Computed values

We ran hybrid DFT (HSE06) on Co2 Nb3 Si4 Ti1 (space group C2) and found that its formation energy is -0.66 eV per atom.
When scheelite-type calcium tungsten oxide is calculated with LMBJ (remark: doubtful), the hole mass (harmonic mean over directions) is 2.781 m_e.
When Rb2KAg3Sb2 (space group R-3m) is calculated with DFT (PBEsol), the mean electron effective mass is 0.31 electron masses.
We ran PET-OMAD-S (machine-learned potential) on Ag2 Cd1 Ge1 S3 Te1 (space group Pm) and found that its highest zone-centre vibration of the computed cell is 379.3 cm⁻¹ and its energy relative to the Cm order is 6.226 meV/atom.